Calculations on cesium hexafluorosilicate (Cs2SiF6) (space group Fm-3m) with DFT (PBEsol) yield a static dielectric constant κ of 6.
With HISS+SOC, we obtain for the (100) facet of Nb2Pd (space group Fmmm) (film 7.2 angstroms in thickness) an average DOS within approximately ±0.2 eV of the Fermi level of 0.679 states/eV per atom.